Calculated properties

At the DFT-r2SCAN level, TiNb2C3 in C2/m, monoclinic shows a B0 of 296 GPa. At the Boltzmann equation in r2SCAN level, ordered Ge0.5Si0.5S2 in I-4, tetragonal shows a r2SCAN BTE coherent share of κ_lat at room temperature of 1.00 %, a lattice thermal conductivity anisotropy ratio κ_max/κ_min at room temperature (BTE, r2SCAN) of 1.35, a lattice thermal conductivity along the least conductive direction at room temperature (BTE, r2SCAN) of 8.42 W/m-K, an average relative linewidth ⟨Γ/ω⟩ at room temperature from the r2SCAN phonon Boltzmann equation of 0.70 % and an average κL (r2SCAN, 300 K) of 9.4 W/m-K. At the DFT-r2SCAN level, Y2C3 in I-43d shows a crystal density of 5.07 g/cm3, an energy relative to competing phases of 73 meV atom⁻¹, a cohesion energy of 6.61 eV per atom and a D(EF) of 0.24 per eV per atom. Measurements on it find a density of 5.09 g/cm³ (Pu2C3 type, X-ray density; prepared at 70 kbar, 1300 C, X-ray diffraction). At the DFT-HSE06 level, Bi2Se2S in R-3m, rhombohedral shows a calculated energy gap of 0.87 eV. At the DFT-r2SCAN level, PbInO2 in R-3m shows a modulus of elasticity in shear of 38 GPa and a modulus of elasticity of 103 GPa. According to Boltzmann equation in r2SCAN, Ga2Si2O7 in P21/c, monoclinic has a r2SCAN BTE coherent share of κ_lat at room temperature of 3.67 %, a r2SCAN anisotropy ratio (max/min) of the lattice thermal conductivity κL at room temperature of 1.33, a κ_lat along the lowest-conductivity axis (T = 300 K, r²SCAN) of 8.67 W/m-K, an average frequency-normalised phonon broadening at room temperature at the r2SCAN level of 1.5 % and a κl,avg (300 K, phonon BTE, r2SCAN) of 10.22 W/m-K. According to DFT-r2SCAN, the (331) surface plane of FeN in F-43m, cubic (remark: may be polar) has a surface energy σ of 1.75 J/m². According to Boltzmann equation in r2SCAN+U, ScVO3 in Ibca, orthorhombic (temperature: 300) has an average frequency-normalised phonon broadening at room temperature from r2SCAN+U Boltzmann transport calculations of 0.98 % and a relative contribution of phonon coherences to the lattice thermal conductivity at room temperature (BTE, r2SCAN+U) of 5.52 %.